First-principles data

[r2SCAN, against HSE06's band edges] Ga6Sr5O14 (P21/c), Ca interstitial: defect's donor level, below the conduction-band bottom = 0.63 eV, defect's deepest level, from the nearer band edge = 0.63 eV
[a hydrogen-like model (on r2SCAN+rVV10's band mass)] ordered In0.75Ga0.25Sb (P-43m), Li interstitial (remark: a hydrogen-like estimate): defect's donor level, below the conduction-band bottom = 0.00 eV, defect's deepest level, from the nearer band edge = 0.00 eV
[a hydrogen-like model (on r2SCAN+rVV10's band mass)] Ga2InAg3Se6 (I-4), Br atom occupying a Se lattice site (remark: a hydrogen-like estimate): defect's donor level, below the conduction-band bottom = 0.01 eV, defect's deepest level, from the nearer band edge = 0.01 eV
[r2SCAN+rVV10, against HSE06's band edges] Pb2Ti3O8 (C2/m), Cu on Pb's site: defect's donor level, below the conduction-band bottom = 2.52 eV, defect's acceptor level, above the valence-band top = 0.96 eV, defect's deepest level, from the nearer band edge = 0.96 eV
[r2SCAN+rVV10, against HSE06's band edges] beta-V2O5, Mo atom occupying a vanadium lattice site: defect's donor level, below the conduction-band bottom = 0.23 eV, defect's deepest level, from the nearer band edge = 0.23 eV
[r2SCAN, against HSE06's band edges] 3C-SiC (F-43m), Fe on Si's site: defect's donor level, below the conduction-band bottom = 1.22 eV, defect's acceptor level, above the valence-band top = 1.55 eV, peak of the defect's emission = 0.98 eV
[r2SCAN, against HSE06's band edges] Ga2Ca2O5 (Ima2), Ag atom occupying a Ca lattice site: defect's donor level, below the conduction-band bottom = 3.33 eV, defect's acceptor level, above the valence-band top = 1.34 eV, defect's deepest level, from the nearer band edge = 1.34 eV
[r2SCAN, against HSE06's band edges] MgBaO2 (P3121), H interstitial: defect's donor level, below the conduction-band bottom = 1.70 eV, defect's deepest level, from the nearer band edge = 1.70 eV, defect's acceptor level, above the valence-band top = 3.00 eV, formation energy of interstitial H⁺ at the valence-band top, from H2 gas = -1.48 eV